Simulation summary

La$_{2}$PdAs$_{2}$ [P6$_{3}$/mmc, #194] by DFT (PBEsol) → E$_{f}$ -1.37 eV atom⁻¹